Computed values

ωB97M-V//PBE0-D3(BJ) run on gas-phase reaction MoOCl → MoCl + O (remark: not checked against measurements) finished: Δ_rH(298 K) = 589.6 kJ mol⁻¹
ωB97M-V//ωB97X-D3(BJ) run on gas-phase oxidative addition of H2 to MoBr4 to form MoH2Br4 (remark: this method missed its lab check on transition metals' reaction enthalpies) finished: Δ_rH(298 K) = 157.2 kJ mol⁻¹, Δ_rG(100 °C, 1 bar) = 201.5 kJ mol⁻¹, Δ_rG(200 °C, 1 bar) = 213.3 kJ mol⁻¹, Δ_rG(300 °C, 1 bar) = 225.1 kJ mol⁻¹, Δ_rG(400 °C, 1 bar) = 236.9 kJ mol⁻¹
CCSD(T)//ωB97X-D3(BJ) run on formation of SiH3SiHCl2 from SiH2Cl2 and SiH2 via gas-phase insertion finished: Δ_rH(298 K) = -221.8 kJ mol⁻¹
PW6B95-D3(BJ)//ωB97X-D3(BJ) run on the gas-phase ligand exchange WCl5 + AlH3 → WHCl4 + AlH2Cl (remark: not checked against measurements; strong spin-orbit coupling is left out) finished: Δ_rH(298 K) = -74.9 kJ mol⁻¹
CCSD(T)//PBE0-D3(BJ) run on gas-phase reaction HfCl3(NiPr2) → HfCl3(NHiPr) + propene (remark: not checked against measurements) finished: ΔH_rxn at 298 K = 78.8 kJ mol⁻¹
RPBE//PBE0-D3(BJ) run on gas-phase reaction MoH2(EtCp)2 → MoH2(EtCp) + EtCp (remark: not checked against measurements; a ground state's spin is unsure) finished: Δ_rH(298 K) = 405.5 kJ mol⁻¹
PBE0-D3(BJ) run on gas-phase reaction Al(N(CH3)2)I2 → AlHI2 + CH3NCH2 (remark: not checked against measurements) finished: Δ_rH(298 K) = 195.2 kJ mol⁻¹, ΔS at 298 K and 1 bar = 173 J/(mol K)
ωB97M(2)//PBE0-D3(BJ) run on gas-phase reaction SiH3(StBu) → SiH2 + tBuSH (remark: not checked against measurements) finished: ΔH_rxn at 298 K = 274.9 kJ mol⁻¹